First-principles data

LaGa2Ge2 (#164) was studied in PET-OMat-S (machine-learned potential), where its lowest ω_opt(Γ) (< 0 if imaginary) equals 69.39 cm^-1.
Within DFT-PBEsol, ordered Ga0.8Al0.2As0.2Sb0.8 (#8) is found to have a lowest ω_opt(Γ) (< 0 if imaginary) of 49.32 cm^-1.
CaAuInGa (#12) was studied in DFT-PBEsol, where its lowest ω_opt(Γ) (< 0 if imaginary) equals 64.00 cm^-1.
Within DFT-PBEsol, Sc3AgIn2 (#123) is found to have a lowest ω_opt(Γ) (< 0 if imaginary) of 77.65 cm^-1.